Calculated properties

[r2SCAN meta-GGA] intermetallic Sc2OsRh (Fm-3m, No. 225): PDOS(E_F) of scandium 3d orbitals per eV per atom of Sc = 0.40, PDOS(E_F) of osmium 5d orbitals per eV per atom of Os = 0.33, PDOS(E_F) of rhodium 4d orbitals per eV per atom of Rh = 0.22
[r2SCAN meta-GGA] intermetallic V5RhIr4 (P4/mmm, No. 123): PDOS(E_F) of vanadium 3d orbitals per eV per atom of V = 1.21, PDOS(E_F) of rhodium 4d orbitals per eV per atom of Rh = 0.39, PDOS(E_F) of iridium 5d orbitals per eV per atom of Ir = 0.39
[r2SCAN meta-GGA] ClCu6O8Sc (Fm-3m, No. 225): PDOS(E_F) of copper 3d orbitals per eV per atom of Cu = 0.13, PDOS(E_F) of scandium 3d orbitals per eV per atom of Sc = 0.012, PDOS(E_F) of chlorine 3p orbitals per eV per atom of Cl = 0.013, PDOS(E_F) of oxygen 2p orbitals per eV per atom of O = 0.12
[r2SCAN meta-GGA] intermetallic BaLaRh4 (F-43m, No. 216): PDOS(E_F) of barium 5d orbitals per eV per atom of Ba = 0.21, PDOS(E_F) of lanthanum 5d orbitals per eV per atom of La = 0.24, PDOS(E_F) of lanthanum 4f orbitals per eV per atom of La = 0.046, PDOS(E_F) of rhodium 4d orbitals per eV per atom of Rh = 0.91
[r2SCAN+rVV10] AsLa4PS2 (P2/m, No. 10): PDOS(E_F) of lanthanum 5d orbitals per eV per atom of La = 0.53, PDOS(E_F) of lanthanum 4f orbitals per eV per atom of La = 0.094, PDOS(E_F) of arsenic 4s orbitals per eV per atom of As = 0.001, PDOS(E_F) of arsenic 4p orbitals per eV per atom of As = 0.075, PDOS(E_F) of phosphorus 3p orbitals per eV per atom of P = 0.064, PDOS(E_F) of sulfur 3p orbitals per eV per atom of S = 0.050
[r2SCAN meta-GGA] calcium nickel palladium antimonide (Ca2NiPd3Sb4) (P-4m2, No. 115): PDOS(E_F) of calcium 3d orbitals per eV per atom of Ca = 0.29, PDOS(E_F) of nickel 3d orbitals per eV per atom of Ni = 0.89, PDOS(E_F) of palladium 4d orbitals per eV per atom of Pd = 0.24, PDOS(E_F) of antimony 5s orbitals per eV per atom of Sb = 0.056, PDOS(E_F) of antimony 5p orbitals per eV per atom of Sb = 0.44
[r2SCAN meta-GGA] intermetallic Ag5Ga (C2/m, No. 12): PDOS(E_F) of silver 4d orbitals per eV per atom of Ag = 0.047, PDOS(E_F) of gallium 4s orbitals per eV per atom of Ga = 0.11, PDOS(E_F) of gallium 4p orbitals per eV per atom of Ga = 0.56
[r2SCAN meta-GGA] intermetallic InGa2Sn2 (P4/mbm, No. 127): PDOS(E_F) of indium 5s orbitals per eV per atom of In = 0.15, PDOS(E_F) of indium 5p orbitals per eV per atom of In = 0.41, PDOS(E_F) of gallium 4s orbitals per eV per atom of Ga = 0.12, PDOS(E_F) of gallium 4p orbitals per eV per atom of Ga = 0.34, PDOS(E_F) of tin 5s orbitals per eV per atom of Sn = 0.099, PDOS(E_F) of tin 5p orbitals per eV per atom of Sn = 0.42
[r2SCAN+rVV10] La6Bi3TeSe2 (C2/m): PDOS(E_F) of lanthanum 5d orbitals per eV per atom of La = 0.63, PDOS(E_F) of lanthanum 4f orbitals per eV per atom of La = 0.13, PDOS(E_F) of bismuth 6s orbitals per eV per atom of Bi = 0.002, PDOS(E_F) of bismuth 6p orbitals per eV per atom of Bi = 0.10, PDOS(E_F) of tellurium 5s orbitals per eV per atom of Te = 0.005, PDOS(E_F) of tellurium 5p orbitals per eV per atom of Te = 0.061
[r2SCAN meta-GGA] intermetallic V2W2Mo3 (C2/m, No. 12): PDOS(E_F) of vanadium 3d orbitals per eV per atom of V = 0.61, PDOS(E_F) of tungsten 5d orbitals per eV per atom of W = 0.29, PDOS(E_F) of molybdenum 4d orbitals per eV per atom of Mo = 0.32
[r2SCAN meta-GGA] AsPt2SbSr (P4/nmm, No. 129): PDOS(E_F) of strontium 4d orbitals per eV per atom of Sr = 0.39, PDOS(E_F) of platinum 5d orbitals per eV per atom of Pt = 0.43, PDOS(E_F) of antimony 5s orbitals per eV per atom of Sb = 0.039, PDOS(E_F) of antimony 5p orbitals per eV per atom of Sb = 0.60, PDOS(E_F) of arsenic 4s orbitals per eV per atom of As = 0.097, PDOS(E_F) of arsenic 4p orbitals per eV per atom of As = 0.42
[r2SCAN meta-GGA] scandium aluminum germanide (ScAl2Ge2) (P-3m1, No. 164): PDOS(E_F) of scandium 3d orbitals per eV per atom of Sc = 0.99, PDOS(E_F) of aluminum 3p orbitals per eV per atom of Al = 0.13, PDOS(E_F) of germanium 4s orbitals per eV per atom of Ge = 0.033, PDOS(E_F) of germanium 4p orbitals per eV per atom of Ge = 0.085
[r2SCAN+U] NiO8S2Tl (C2/m, No. 12): PDOS(E_F) of thallium 6s orbitals per eV per atom of Tl = 0.038, PDOS(E_F) of thallium 6p orbitals per eV per atom of Tl = 0.003, PDOS(E_F) of nickel 3d orbitals per eV per atom of Ni = 0.12, PDOS(E_F) of sulfur 3p orbitals per eV per atom of S = 0.001, PDOS(E_F) of oxygen 2p orbitals per eV per atom of O = 0.10
[r2SCAN meta-GGA] intermetallic V2Fe3Ru3 (R3m, No. 160): PDOS(E_F) of vanadium 3d orbitals per eV per atom of V = 0.30, PDOS(E_F) of iron 3d orbitals per eV per atom of Fe = 0.16, PDOS(E_F) of ruthenium 4d orbitals per eV per atom of Ru = 0.12
[r2SCAN meta-GGA] LaNi2GaGe (P4/nmm): PDOS(E_F) of germanium 4p orbitals per eV per atom of Ge = 0.59
[r2SCAN meta-GGA] Pd3Au2Ga8 (Cmmm): PDOS(E_F) of palladium 4d orbitals per eV per atom of Pd = 0.21, PDOS(E_F) of gold 5d orbitals per eV per atom of Au = 0.071, PDOS(E_F) of gallium 4s orbitals per eV per atom of Ga = 0.068, PDOS(E_F) of gallium 4p orbitals per eV per atom of Ga = 0.27